Calculated properties

ωB97M-V on a saddle from the learned potential OrbMol-v2 run on Mo(CH₂CHCH₂)₄ + AlH₃ → MoH(CH₂CHCH₂)₃ + AlH₂(CH₂CHCH₂) (gas-phase ligand exchange) (remark: not checked against measurements; DFT didn't confirm this saddle) finished: electronic energy of the transition structure in step 2 of the 2-step singlet mechanism referenced to the isolated reactants = -44.5 kJ mol⁻¹
PBE0-D3(BJ) on a saddle from the learned potential OrbMol-v2 run on formation of Ru(SiH₂ClO)ClF₄ from RuOF₄ and SiH₂Cl₂ via gas-phase addition (remark: not checked against measurements; DFT didn't confirm this saddle) finished: triplet transition-state electronic energy versus separated reactants = 122.2 kJ mol⁻¹
PW6B95-D3(BJ) on a saddle from the learned potential OrbMol-v2 run on gas-phase oxidative addition of Cl₂ to MoCl₄ to form MoCl₆ (remark: not checked against measurements; DFT didn't confirm this saddle) finished: relative electronic energy ΔE of the singlet TS (separated reactants as zero) = 53.5 kJ mol⁻¹
r2SCAN-D4 on a saddle from the learned potential OrbMol-v2 run on gas-phase reaction Si(CH3)2(N(CH3)2)2 + Si(OH)3(Si(OH)3) → Si(CH3)2(N(CH3)2)(Si(OH)3) + Si(OH)3(N(CH3)2), second reactant: a molecular model of an oxygen vacancy, which is an Si-Si bond; surface modeled: silica (remark: not checked against measurements; DFT didn't confirm this saddle) finished: relative electronic energy ΔE of the singlet TS (separated reactants as zero) = 126.6 kJ mol⁻¹